Simulation summary

Compound, Case, Method, Remark, "Binding energy of occupied level 19 counted down from the HOMO, degenerate levels counted once [eV]", "Binding energy of occupied level 20 counted down from the HOMO, degenerate levels counted once [eV]", "Binding energy of occupied level 21 counted down from the HOMO, degenerate levels counted once [eV]", "Binding energy of occupied level 22 counted down from the HOMO, degenerate levels counted once [eV]", "Binding energy of occupied level 23 counted down from the HOMO, degenerate levels counted once [eV]"
gaseous SiCpF2, name: (cyclopentadienyl)difluorosilicon, G0W0@ωB97X-D3(BJ)//ωB97X-D3(BJ), not checked against measurements, 19.1, 19.3, 22.9, 27.0, 37.2